With r2SCAN + spin-orbit coupling, we obtain for alpha-Pb₃V₂O₈ a magnitude of the valence-band spin splitting of 0.00 meV, a spin-splitting coefficient α_VB of 0.10 eV Å, a conduction-band spin splitting of 100 meV and a conduction-band spin-splitting coefficient α of 0.44 eV Å. Calculations on RbAuF₂ [No. 194] with r2SCAN + spin-orbit coupling yield a magnitude of the valence-band spin splitting of 0.00 meV, a spin-splitting coefficient α_VB of 0.00 eV Å, a conduction-band spin splitting of 0.00 meV and a conduction-band spin-splitting coefficient α of 0.00 eV Å. With r2SCAN + spin-orbit coupling, we obtain for K2Na2HgSb2 [R-3m] a magnitude of the valence-band spin splitting of 0.00 meV, a spin-splitting coefficient α_VB of 0.00 eV Å, a conduction-band spin splitting of 0.00 meV and a conduction-band spin-splitting coefficient α of 0.00 eV Å. Calculations on PaHI6 [C2/m] with r2SCAN + spin-orbit coupling yield a magnitude of the valence-band spin splitting of 0.00 meV, a spin-splitting coefficient α_VB of 0.00 eV Å, a conduction-band spin splitting of 0.00 meV and a conduction-band spin-splitting coefficient α of 0.00 eV Å. With r2SCAN + spin-orbit coupling, we obtain for SrPbTe2 [P4/mmm] a magnitude of the valence-band spin splitting of 0.00 meV, a spin-splitting coefficient α_VB of 0.00 eV Å, a conduction-band spin splitting of 0.00 meV and a conduction-band spin-splitting coefficient α of 0.00 eV Å. With r2SCAN + spin-orbit coupling, we obtain for LuSnSbO₆ [No. 149] a magnitude of the valence-band spin splitting of 18 meV, a spin-splitting coefficient α_VB of 0.22 eV Å and a conduction-band spin splitting of 0.00 meV. With r2SCAN + spin-orbit coupling, we obtain for BaIn₂O₄ [No. 11] a magnitude of the valence-band spin splitting of 0.00 meV, a spin-splitting coefficient α_VB of 0.00 eV Å, a conduction-band spin splitting of 0.00 meV and a conduction-band spin-splitting coefficient α of 0.00 eV Å. Calculations on Tl₃AcAs₂O₆ [No. 164] with r2SCAN + spin-orbit coupling yield a magnitude of the valence-band spin splitting of 0.00 meV, a spin-splitting coefficient α_VB of 0.00 eV Å, a conduction-band spin splitting of 0.00 meV and a conduction-band spin-splitting coefficient α of 0.00 eV Å.